Computed values

Ti4V3MoN4 (Pmm2), +1.5% biaxial strain in the (010) plane by DFT-PBEsol → volume per atom 11.9 Å^3/atom